C₁₀H₁₄CoN₈O₂ [P1̄] was studied in r2SCAN+rVV10, where its principal component of the electric field gradient at the cobalt site equals -12.3 ×10²¹ V/m², its (Vxx − Vyy)/Vzz at the Co site equals 0.60, its absolute value of the nuclear quadrupole coupling constant of cobalt equals 125 MHz, its Co NQR frequency ν_NQR (highest line) equals 25.8 MHz, its principal component of the electric field gradient at the oxygen site equals -11.4 ×10²¹ V/m² and its (Vxx − Vyy)/Vzz at the O site equals 0.74.

BaPd₃P₂ [C2/m] was studied in r2SCAN meta-GGA, where its E_f equals -0.79 eV per atom.

B11 ZrAg was studied in r2SCAN meta-GGA, where its 400–700 nm absorption cross section per volume of a sphere in water in the small-particle limit equals 12 μm²/μm³ and its 700–1350 nm absorption cross section per volume of a sphere in water in the small-particle limit equals 4.5 μm²/μm³.

Sr4In3 [R-3] was studied in r2SCAN meta-GGA, where its ωp equals 2.24 eV, its root mean square (RMS) electron velocity on the Fermi surface equals 3.35 ×10⁵ m/s, its ρ0 × λ equals 35.6 ×10⁻¹⁶ Ω m², its lowest Drude plasma frequency equals 2.17 eV, its largest intraband plasma frequency equals 2.37 eV and its electrical resistivity times electron mean free path (ρ·λ) for transport along the best axis equals 31.6 ×10⁻¹⁶ Ω m².

Within r2SCAN+U, CoSn(SO₄)₂ [P1̄] is found to have a Néel point of 1.8 K, a TMF of 7.1 K, a Curie–Weiss temperature of -6.4 K, a bandwidth of spin-wave excitations of 1.3 meV, a largest spin-wave velocity of 0.93 km/s and a spin-wave velocity along the slowest direction of 0.10 km/s.

Within r2SCAN+rVV10, Tc₃Se₄I [P2₁/c] is found to have a theoretical Eg^dir (with SOC) of 0.86 eV.

Within r2SCAN meta-GGA, Ag2O(SO4) [C2/m] is found to have a principal component of the electric field gradient at the sulfur site of 2.61 ×10²¹ V/m², a (Vxx − Vyy)/Vzz at the S site of 0.91, an absolute value of the nuclear quadrupole coupling constant of sulfur of 4.38 MHz and a S NQR frequency ν_NQR (highest line) of 2.48 MHz.

Ta4SiC2 [Cmcm] was studied in r2SCAN meta-GGA, where its modulus of rigidity equals 126 GPa, its modulus of elasticity equals 326 GPa, its Poisson's coefficient ν equals 0.29, its ρ equals 13.7 g/cc, its K equals 264 GPa and its universal elastic anisotropy (AU) equals 0.62.

Within r2SCAN meta-GGA, Cs₂Th(PO₄)₂ [I4₁/amd] is found to have an energy separation ΔE to the next valence band of 0.00 eV.

Within r2SCAN+rVV10, RbNaPaS3 [P21/m] is found to have an average volume per atom of 26.8 Å³ per atom.

Within r2SCAN meta-GGA, Y₂Pt₅Zn₅ [Pmmm] is found to have a g(EF) of 0.40 per eV per atom.

Y₃RhCu₂ [P3̄m1] was studied in r2SCAN meta-GGA (remark: metallic, and in good metals electrons carry most of the heat), where its Pugh ratio (K/G) equals 2.41, its speed of sound (longitudinal) equals 4.49 km/s, its vt equals 2.32 km/s, its vm equals 2.60 km/s, its Debye characteristic temperature equals 283 K and its glass limit of κ_lat equals 0.68 W/(m K).

AgMnTe₂ [P2₁/m] was studied in r2SCAN+rVV10, where its elastic stiffness C44 equals 12.4 GPa, its elastic stiffness C55 equals 15.7 GPa, its elastic stiffness C66 equals 16.0 GPa, its elastic stiffness C15 equals 12.8 GPa, its elastic stiffness C25 equals 1.7 GPa and its elastic stiffness C35 equals 8.3 GPa.

Within r2SCAN+rVV10 shifted to the HSE06 gap, ordered In₀.₈₇₅Al₀.₁₂₅As [F4̄3m] is found to have a static refractive index n(0) of 3.33, an ε_inf of 11.1, a refractive index at 589 nm of 3.77, an energy at which direct absorption first reaches 1 per micrometre of 0.76 eV, a theoretical optical absorption onset relative to Eg of 0.06 eV and an energy at which direct absorption first reaches 10 per micrometre of 2.22 eV.

Within r2SCAN+rVV10, C₆H₆N₂OS₂ [P2₁] is found to have an electron effective mass along b of 8.8 mₑ and an electron effective mass in a direction tilted 9 degrees from the a axis of 12 mₑ.

Within r2SCAN+rVV10, LaAgPoS [R3̄m] is found to have a principal component of the electric field gradient at the lanthanum site of 3.00 ×10²¹ V/m², a (Vxx − Vyy)/Vzz at the La site of 0.00, an absolute value of the nuclear quadrupole coupling constant of lanthanum of 15.0 MHz, a La NQR frequency ν_NQR (highest line) of 3.21 MHz, a principal component of the electric field gradient at the silver site of -0.86 ×10²¹ V/m² and a (Vxx − Vyy)/Vzz at the Ag site of 0.00.

Within r2SCAN meta-GGA, CaZr₂N₃ [Immm] is found to have a spectral position of the reflectivity minimum of 620 nm and a reflectivity at the dip of 19 %.

Within r2SCAN+rVV10, C₇H₉LiO₉S [P1̄] is found to have an electron mass parallel to the a-axis of 2.5 mₑ.

BaPb₃Br₄F₄ [P4mm] was studied in HSE06 hybrid DFT, where its theoretical band gap Eg equals 3.91 eV.

Within r2SCAN+rVV10 shifted to the HSE06 gap, C₅H₉N₉O₂S [P1̄] is found to have an energy at which direct absorption first reaches 1 per micrometre of 4.03 eV, a theoretical optical absorption onset relative to Eg of 0.34 eV, an energy at which direct absorption first reaches 10 per micrometre of 4.16 eV, an α_dir(589 nm) of 0.00 per μm and a η_max of an ideal 0.5 μm thick solar cell (direct transitions only) of 0.0 %.

Na₅Li₃Ti₅O₁₄ [P1] was studied in r2SCAN shifted to the HSE06 gap, where its energy at which direct absorption first reaches 1 per micrometre equals 4.99 eV, its theoretical optical absorption onset relative to Eg equals 0.11 eV, its energy at which direct absorption first reaches 10 per micrometre equals 5.06 eV, its α_dir(589 nm) equals 0.00 per μm and its η_max of an ideal 0.5 μm thick solar cell (direct transitions only) equals 0.0 %.

Within r2SCAN meta-GGA, SrCa₂Ge₆ [P6/mmm] is found to have an average Bader volume per Sr atom of 19.4 Å^3, an average Bader volume per Ca atom of 15.2 Å^3 and an average Bader volume per Ge atom of 27.7 Å^3.

CuCrHfS₄ [P2] was studied in r2SCAN meta-GGA, where its average volume per atom equals 18.5 Å³ per atom.

YP₃O₉ (yttrium polyphosphate) [Cc] was studied in r2SCAN meta-GGA, where its m* of holes at 3° from the c-axis equals 5.1 mₑ, its hole effective mass at 3 degrees from the direction perpendicular to the bc plane equals 8.3 mₑ and its hole effective mass along b equals 23 mₑ.